Computed values

Task: estimate the hybrid DFT (HSE06) result for the (110) surface plane of C$_{18}$H$_{12}$Lu$_{2}$O$_{14}$ (No. 2) (half a plane of H$_{2}$O$_{2}$ termination above H, half a plane of H$_{2}$O$_{2}$ and 2 C, from the bulk band edges).
Answer: VBM depth below vacuum 7.69 eV

Task: estimate the hybrid DFT (HSE06) result for the (100) surface of ZrPtSn (F-43m) (ending in ZrSn over Pt, from the bulk band edges).
Answer: VBM depth below vacuum 4.55 eV

Task: estimate the DFT (r2SCAN) result for the (130) surface of CaAlO(BO3) (Ccc2) (ending in O over Ca (out of CaB), B (out of CaB), O and 3 O, from the bulk band edges).
Answer: VBM depth below vacuum 6.93 eV

Q: What does hybrid DFT (HSE06) give for the (100) surface plane of AlN (No. 136) (AlN termination above AlN, from the bulk band edges)?
A: The VBM depth below vacuum is 6.63 eV.
As measured, AlN (P63mc) has an ionisation energy of 9.5 eV (air-exposed epitaxial film, unchanged after sputter and anneal, synchrotron ARUPS).

Q: What does DFT (r2SCAN) give for the (10-1) surface plane of Na$_{4}$P$_{4}$O$_{8}$N$_{4}$H$_{4}$·2H$_{2}$O (No. 15) (H termination above H, NaO and O, from the bulk band edges)?
A: The VBM depth below vacuum is 6.29 eV.

Q: What does DFT (r2SCAN) give for the (102) surface plane of BaLa$_{2}$ZnS$_{5}$ (No. 140) (La termination above S, from the bulk band edges)?
A: The VBM depth below vacuum is 5.09 eV.

Task: estimate the hybrid DFT (HSE06) result for the (100) surface of Pb7SnTe8 (Fm-3m) (ending in Pb4Te4 over Pb3SnTe4, from the bulk band edges).
Answer: VBM depth below vacuum 4.24 eV

Q: What does hybrid DFT (HSE06) give for the (111) surface plane of NbMoO$_{4}$ (No. 65) (2 O termination above NbMo, from the bulk band edges)?
A: The VBM depth below vacuum is 5.03 eV.

Task: estimate the hybrid DFT (HSE06) result for the (111) surface of BaZn2Si2O7 (Cmcm) (ending in Ba over 2 O, from the bulk band edges).
Answer: VBM depth below vacuum 6.61 eV

Task: estimate the DFT (r2SCAN) result for the (100) surface plane of Hg$_{2}$P$_{3}$Cl (No. 15) (Hg termination above P, from the bulk band edges).
Answer: VBM depth below vacuum 5.59 eV

Task: estimate the hybrid DFT (HSE06) result for the (110) surface plane of AgAl$_{5}$S$_{8}$ (No. 216) (S (out of AlS$_{2}$) termination above AlS (out of AlS$_{2}$) and AgAl$_{3}$S$_{4}$, from the bulk band edges).
Answer: VBM depth below vacuum 6.24 eV

Task: estimate the hybrid DFT (HSE06) result for the (001) surface plane of CuAu-I ordered InGaAs$_{2}$ (No. 115) (half a plane of In termination above As, from the bulk band edges).
Answer: VBM depth below vacuum 4.64 eV

Q: What does hybrid DFT (HSE06) give for the (110) surface plane of Ga$_{8}$SbAs$_{7}$ (No. 216) (Ga$_{4}$SbAs$_{3}$ termination above Ga$_{4}$As$_{4}$, from the bulk band edges)?
A: The VBM depth below vacuum is 5.15 eV.

Q: What does DFT (r2SCAN) give for the (001) surface plane of TlAgSe (No. 62) (Tl termination above Se, from the bulk band edges)?
A: The VBM depth below vacuum is 4.23 eV.

Task: estimate the DFT (r2SCAN) result for the (011) surface plane of YPO$_{4}$ (No. 14) (O termination above O and YP, from the bulk band edges).
Answer: VBM depth below vacuum 7.72 eV

Q: What does DFT (r2SCAN) give for the (010) surface plane of BaZn(CN$_{2}$)$_{2}$ (No. 61) (N termination above Ba, from the bulk band edges)?
A: The VBM depth below vacuum is 4.73 eV.

Task: estimate the DFT (r2SCAN) result for the (010) surface plane of Al$_{3}$BN$_{4}$ (No. 8) (Al$_{3}$BN$_{4}$ termination above Al$_{3}$BN$_{4}$, from the bulk band edges).
Answer: VBM depth below vacuum 5.68 eV

Task: estimate the DFT (r2SCAN) result for the (110) surface of La2Ti2O7 (Cmc21) (ending in O over Ti and O, from the bulk band edges).
Answer: VBM depth below vacuum 6.18 eV

Task: estimate the hybrid DFT (HSE06) result for the (110) surface plane of Zr$_{2}$Pd$_{2}$GaBi (No. 122) (Zr$_{2}$Pd$_{2}$GaBi termination above Zr$_{2}$Pd$_{2}$GaBi, from the bulk band edges).
Answer: VBM depth below vacuum 4.24 eV

Q: What does DFT (r2SCAN) give for the (112) facet of tetragonal double perovskite CdO₆Sr₂W (I4/m) (top layer 2 O, then O, from the bulk band edges)?
A: The VBM depth below vacuum is 6.42 eV.

Task: estimate the hybrid DFT (HSE06) result for the (110) surface plane of CoCl$_{2}$·H$_{2}$O (No. 33) (Cl termination above H, from the bulk band edges).
Answer: VBM depth below vacuum 8.23 eV

Task: estimate the r2SCAN+rVV10 result for the (100) surface plane of Cs(C$_{2}$HO$_{4}$)(C$_{2}$H$_{2}$O$_{4}$)·2H$_{2}$O (No. 2) (H (out of CsH$_{2}$) termination above HO, from the bulk band edges).
Answer: VBM depth below vacuum 6.32 eV

Q: What does DFT (r2SCAN) give for the (001) surface of Sr3Sn2O7 (Cmcm) (ending in half a plane of O over Sr3Sn2O3, from the bulk band edges)?
A: The VBM depth below vacuum is 6.71 eV.

Q: What does r2SCAN+rVV10 give for the (001) surface plane of Se$_{2}$O$_{5}$ (No. 14) (O termination above O and Se, from the bulk band edges)?
A: The VBM depth below vacuum is 8.37 eV.

Q: What does DFT (r2SCAN) give for the (010) surface plane of BeSnAsP (No. 24) (As termination above half a plane of P and Be$_{2}$Sn$_{2}$, from the bulk band edges)?
A: The VBM depth below vacuum is 5.09 eV.

Task: estimate the r2SCAN+U result for the (010) surface of monoclinic FeNbO4 (P2/c) (ending in 2 O over Fe, from the bulk band edges).
Answer: VBM depth below vacuum 7.19 eV

Q: What does hybrid DFT (HSE06) give for the (110) surface plane of Ba$_{2}$CoGe$_{2}$O$_{7}$ (No. 113) (Ba termination above 2 O, from the bulk band edges)?
A: The VBM depth below vacuum is 4.41 eV.

Task: estimate the r2SCAN+rVV10 result for the (10-2) surface plane of C$_{14}$H$_{20}$CoCuN$_{4}$O$_{12}$ (No. 2) (half a plane of H$_{2}$O$_{2}$ termination above H, from the bulk band edges).
Answer: VBM depth below vacuum 5.10 eV

Q: What does DFT (r2SCAN) give for the (011) surface plane of CuV$_{2}$O$_{6}$ (No. 2) (O termination above V, from the bulk band edges)?
A: The VBM depth below vacuum is 8.61 eV.

Q: What does DFT (r2SCAN) give for the (101) surface plane of AgCuHgSiS$_{4}$ (No. 82) (half a plane of Hg termination above S, from the bulk band edges)?
A: The VBM depth below vacuum is 5.34 eV.

Q: What does DFT (r2SCAN) give for the (01-12) surface plane of Ba$_{4}$PtO$_{6}$ (No. 167) (half a plane of Ba termination above O, from the bulk band edges) (remark: The ionisation energy lies outside the usual range, so it may be wrong)?
A: The VBM depth below vacuum is 1.45 eV.

Q: What does r2SCAN+rVV10 give for the (01-111) surface plane of rhombohedral Sb$_{2}$Te$_{3}$ (No. 166) (Te (out of SbTe) termination above Sb (out of SbTe) and Te, from the bulk band edges)?
A: The VBM depth below vacuum is 4.55 eV.